Computed values

Calculations on TiCpCl3 adsorbed on Si/Ti-terminated Ti5Si3(0001) with rev-vdW-DF2 (remark: the program warned about an electronic state) yield a minimum Ti-Ti bond length between adsorbate and surface of 3.38 Å, a smallest bond length between Cl of the adsorbate and Ti of the surface of 2.38 Å, a max. Ti-C bond length (adsorbate) of 2.41 Å, a longest C-C bond length in the adsorbate of 1.43 Å and a max. Ti-Cl bond length (adsorbate) of 2.37 Å.